Simulation summary

formula	space group	theory	electron band mass [m_0]
monoclinic Co3OF5	Cm, no. 8	r²SCAN+U	43.00
trigonal RuZnAgF6	P-31c, no. 163	DFT (r2SCAN)	12.00
monoclinic VSn2Sr3O9	C2/m, no. 12	r²SCAN+U	4.90
monoclinic Mo4BiCs5O16	C2/c, no. 15	DFT (r2SCAN)	3.10
monoclinic NiYF5	C2/c, no. 15	r²SCAN+U	15.00
tetragonal CrSrCs2Cl6	I4/mmm, no. 139	r²SCAN+U+rVV10	1.90
orthorhombic Np2RbF7	Cmmm, no. 65	DFT (r2SCAN)	0.65
BaAl2P2	P21/c	DFT (r2SCAN)	0.73
monoclinic chromium tritelluride (CrTe3)	P21/c, no. 14	r²SCAN+rVV10	0.84
KPb2UBr8	P2/m	r²SCAN+U	0.78
rhombohedral GaCdAsS	R3m, no. 160	DFT (r2SCAN)	0.08
triclinic C16H14O10	P-1, no. 2	r²SCAN+rVV10	2.50
trigonal UMgI6	P-31m, no. 162	r²SCAN+rVV10	12.00
AgPb(BF4)F2	P1	r²SCAN+rVV10	1.20
trigonal IrFeBr6	P-31c, no. 163	r²SCAN+U+rVV10	27.00
Sr3SnS4	I4/mmm	r²SCAN+rVV10	0.23